Task: estimate the r2SCAN+rVV10 result for adsorbed CF4 on a hydroxylated rutile SnO2(110) slab with 4.7 terminal OH and 4.7 bridging OH per square nanometre (molecular adsorbate, areal density 0.78 nm⁻²).
Answer: closest-contact distance between adsorbate F and surface H atoms not bonded to each other 2.48 angstrom and largest change in C-F bond length on adsorption -0.001 angstrom